Computed values

According to LAK on r2SCAN geometries, an O atom (bonded to 2 In and 1 Zn; 2.51 Å from the defect) at interstitial H (charge -1; as a hydroxyl; nearest metals Ga at 2.4 Å, Zn at 2.5 Å, Zn at 2.5 Å, In at 2.6 Å and In at 3.1 Å) in InGaZnO4 in a low-density amorphous state at 5.24 g/cm³ (remark: such values missed their lab check; a learned potential made the glass; metals trap two of the electrons, and in HSE06 such forms are almost never as stable as charge +1; includes a lasting rearrangement of the glass; the sign means little, as η is near 1) has a ¹⁷O NMR quadrupolar coupling parameter C_Q of -3.24 MHz.
According to rev-vdW-DF2, the reaction MoOCl* → MoO* + Cl* on Mo/N-terminated β-Mo2N(001) (remark: this method missed its lab check; the saddle has no imaginary mode on a rigid slab) has a forward activation barrier from the adsorbed reactant of 1.07 eV.